DFT results

Calculations on Zn replacing Co in Mn3CoSi4 (R3, no. 146) (on 1 of 4 sublattice sites) with r2SCAN yield a lattice constant a of 6.400 Å, a lattice constant c of 7.829 Å, a mean distance from the doped site to its 13 nearest neighbours of 2.629 Å and a change in volume per atom of 0.648 %.
Calculations on MgAg6Bi (P-6m2, no. 187) with TM yield a density of states within about 0.4 eV of the Fermi level of 0.340 states/eV per atom.
With HSE06, we obtain for the (100) surface of Hf2ZrC3 (I4/mmm) (9.8 Å film) a density of states within about 0.2 eV of the Fermi level of 0.178 states/eV per atom.
With r2SCAN, we obtain for neutral Si on the Mo site in MoSi2C3 (P63mc, no. 186) (48 atoms per supercell) a density of states within about 0.4 eV of the Fermi level of 0.288 states/eV per atom.
Calculations on a freestanding sheet of NbSe2Cl2 (P-1, no. 2) (2-layer stack) with TASK yield an electron affinity of 3.78 eV.
With vdW-DF, we obtain for the (110) face of MgLaCuZn (F-43m, no. 216) (12.2 Å thick film) a density of states within about 0.2 eV of the Fermi level of 0.611 states/eV per atom.
With PET-OMat-S (machine-learned potential), we obtain for the (001) face of Rh8Ni (I4/mmm, no. 139) (5.6 Å thick film) a surface energy of 2.35 J/m2.
With r2SCAN, we obtain for ZrAu2Al2 (P4/nmm, no. 129) a density of states within about 0.2 eV of the Fermi level of 0.392 states/eV per atom.
Calculations on Ba7SrGe4As8 (P1, no. 1) with PBEsol+D3(BJ) yield a volume of 28.7 Å³/atom.
With LDA, we obtain for Nb replacing Zr in ZrRh3Zn2 (P-3m1, no. 164) (on 1 of 6 sublattice sites) (remark: doubtful: it includes the strain energy of another functional's geometry) a substitution energy of 0.86 eV.
Calculations on the (11-20) face of ZrTiC2 (R-3m, no. 166) (9.5 Å thick film) with PBEsol yield a surface energy of 3.55 J/m2.
Calculations on Nb replacing Sr in cubic SrFeO3 (on 1 of 8 sublattice sites) with PBEsol yield a density of states within about 0.4 eV of the Fermi level of 0.331 states/eV per atom, a net spin moment of the cell of 26.49 μB and a largest spin moment on one atom of 2.765 μB.
Calculations on the (001) face of CuPtSb (Cmce, no. 64) (12.9 Å thick film) with HSE06 yield a density of states within about 0.2 eV of the Fermi level of 0.411 states/eV per atom.
With HSE12s, we obtain for the (010) face of Pd5Au (C2/m, no. 12) (4.1 Å thick film) a calculated band gap of 0.00 eV.
With r2SCAN, we obtain for the (10-10) face of Mg3N2 (P63/mmc, no. 194) (6.0 Å thick film) an ionization energy of 3.41 eV.
Calculations on Ta replacing Zr (site 2 of 3) in Zr3W3Al2C4 (P3m1, no. 156) (on 1 of 12 sublattice sites) with r2SCAN yield a substitution energy of 0.33 eV.
Calculations on the (101) face of La4YSn3 (I4/mcm, no. 140) (11.1 Å thick film) with HSE06 yield a work function of 3.07 eV.
Calculations on a sheet of Al2Se5 (C2/m) (4 layers) with HSE06+D3 yield a calculated band gap of 2.24 eV.
With r2SCAN, we obtain for WPd2Pt6 (Immm, no. 71) a volume of 15.2 Å³/atom.
Calculations on a neutral B interstitial in Zr3TiMoC5 (Cm) (30-atom cell, from the pure elements) with HSE06 (remark: doubtful: it includes the strain energy of another functional's geometry) yield a formation energy of 1.23 eV.
Calculations on Ag2LiPO4 (I-4, no. 82) with r²SCAN+D4 yield a formation energy of -1.75 eV/atom.
Calculations on a neutral C vacancy in Hf3NbCN2 (Imm2, no. 44) (35 atoms per supercell) with r²SCAN-L yield a density of states within about 0.4 eV of the Fermi level of 0.452 states/eV per atom.
With HSE06, we obtain for Cu5Hg2Ga (Fmmm) a density of states within about 0.4 eV of the Fermi level of 0.199 states/eV per atom.
With r2SCAN, we obtain for the (100) face of Li4OBr2 (I4/mmm, no. 139) (7.8 Å thick film) an electron affinity of 1.39 eV.
With PBEsol, we obtain for BaY3Ru (P63/mmc, no. 194) a density of states within about 0.2 eV of the Fermi level of 0.922 states/eV per atom, a shear modulus (Hill average) of 21.77 GPa, a Young's modulus (Hill average) of 52.99 GPa, an elastic constant C11 of 59.96 GPa, an elastic constant C12 of 19.03 GPa and an elastic constant C13 of 13.15 GPa.
Calculations on a neutral Zn-on-Hf antisite in YHf2Zn6 (P6/mmm) (27-atom cell) with r2SCAN (remark: doubtful: the average over energy may be far from the value at the Fermi level itself, and can even change the other way) yield a density of states within about 0.4 eV of the Fermi level of 0.528 states/eV per atom.
Calculations on Mo substituting for Zr in ZrPdTe4 (P-3m1) (1 in 4) with PBEsol+SOC yield a density of states within about 0.4 eV of the Fermi level of 0.471 states/eV per atom, a net spin moment of the cell of 2.185 μB, a largest spin moment on one atom of 1.611 μB and a largest orbital moment on one atom, in size of 0.005 μB.
With vdW-DF3-opt2, we obtain for the (100) face of ZrTaSi (P4/nmm, no. 129) (9.5 Å thick film) (remark: doubtful: it includes the strain energy of another functional's geometry) a surface energy of 2.66 J/m2.
Calculations on PdBi2MnO6 (R3, no. 146) with PBEsol+DMFT (remark: not the ground state) yield a largest lasting moment of a d shell in the paramagnet of 3.004 μB and a largest instantaneous moment of a d shell of 3.190 μB.
Calculations on a sheet of AuPS2 with HSE06 yield a calculated widest gap near the Fermi level of 1.737 eV and a calculated gap between filled and empty levels of 1.737 eV.
With HSEsol, we obtain for the (110) face of InCu3O2 (Cmce, no. 64) (6.9 Å thick film) an ionization energy of 5.06 eV.
Calculations on Ti replacing Mo in tetragonal SrMoO4 (on 1 of 4 sublattice sites) with PBEsol yield a substitution energy of 2.46 eV.